At the PBEsol level, In2O6Te (Cmce) (in the unit cell of Bi2TeO6) shows a nearest-neighbor distance averaged over all atoms of 2.067 Å and an average distance from the In site to its 5 nearest neighbors of 2.204 Å. At the SCAN+rVV10 level, Cu3Se2 (R32) shows an electronic density of states near the Fermi level (within about 0.2 eV) of 0.830 states/eV per atom. According to PBEsol, RbLiGeF6 (P312) has an electron band mass of 0.71 mₑ. At the PBEsol level, AlAuO6Ti2 (P4/mmm) (pressurized to 3 GPa) (remark: doubtful: the average over energy may be far from the value at the Fermi level itself, and can even change the other way) shows an electronic density of states near the Fermi level (within about 0.2 eV) of 0.222 states/eV per atom.